Computed values

Formula, Case, Theory, Remark, Result
NH2NH on the (111) surface of iridium precovered with 7.8 CO species per nm², in-plane cell area 1.03 nm², rev-vdW-DF2, "the layer rearranges into a higher form than its reference, and a lower one may exist", shortest bond from adsorbate N to surface Ir 2.12 Å; N-H bond length within the adsorbate 1.03 Å; N-N bond length within the adsorbate 1.45 Å
SiH3N(CH3)2 adsorbate on the Si-terminated (011) surface of IrSi (axis setting b < a < c) precovered with 19.1 Ir atoms per nm², in-plane cell area 1.57 nm², rev-vdW-DF2, it may split as it lands, shortest bond from adsorbate N to surface Ir 2.16 Å; C-N bond length within the adsorbate 1.49 Å; N-Si bond length within the adsorbate 1.82 Å; longest Si-H bond length within the adsorbate 1.50 Å